DFT results

According to optB86b-vdW, K3SmAs2S8 (space group C2/c) has a lattice constant a of 10.359 Å, a lattice constant b of 18.586 Å, a lattice constant c of 8.765 Å and a cell angle β of 116.50 degrees.